First-principles data

Task: estimate the DFT (r2SCAN) result for tetragonal Zr4NiZn3 (space group No. 123).
Answer: largest spin moment within a sphere 0.53 μB

Q: What does DFT (r2SCAN) give for Ti3Ir2Ga (space group P4/mmm)?
A: The bulk modulus is 170 GPa.